| Crystal | Symmetry | Case | Theory | Remark | Result | measured |
|---|---|---|---|---|---|---|
| Ag2CuSn | #25 | - | DFT-LDA | doubtful: it includes the strain energy of another functional's geometry | formation energy from the elements 0.04 eV atom⁻¹ | - |
| monoclinic HfO2 | P21/c | (010) surface, 10.3 Å film | DFT-LDA | - | VBM depth below vacuum 3.79 eV | - |
| Sn2GeSi | #160 | neutral Sn-on-Ge antisite, 28-site supercell | GGA-PBE | - | mean outward NN displacement Δr around the defect 0.129 Å; displacement d_max of the most displaced host atom 0.129 Å | - |
| Cu2STe | P4mm | - | PBE+D3 | - | V/N 18.6 Å³/atom | - |
| In2GaAlO6 | #146 | - | HSE | - | theoretical VBM–CBM gap 4.13 eV | - |
| (001)-oriented LuN surface | #225 | 11.9 Å thick film | HSE06+D3(BJ) | - | theoretical VBM–CBM gap 1.14 eV | bulk LuN (rock-salt, Fm-3m): band gap 1.55 eV |
| Na2TaNbO6 | #146 | - | DFT-LDA | - | highest Gamma-point phonon wavenumber of the calculated cell 938.3 1/cm; ΔH_mix relative to NaNbO3 (R3c) and NaTaO3 (R3c) 1.460 meV/atom | - |
| (11-20)-oriented EuGe2-type CaSi2 surface | #164 | 7.8 Å thick film | DFT-LDA | doubtful: it includes the strain energy of another functional's geometry | γ_surf 0.99 J/m^2 | - |